Calculated properties

LDA run on Al4NP2As [Pm] finished: formation energy from the elements = -0.7 eV per atom
HISS run on Sc3GaO [P63/mmc] finished: calculated electronic band gap = 0.0 eV